cubic Mg23 Th6 (space group Fm-3m) by DFT (r2SCAN) → reflectance (450 nm) 69 %, reflectance (550 nm) 77 %, reflectance (633 nm) 77 %, reflectance (650 nm) 78 %